Formula; Space group; Functional; Calculated band gap [eV]
gallium oxychloride; Pca21, #29; HSE06 hybrid DFT; 4.37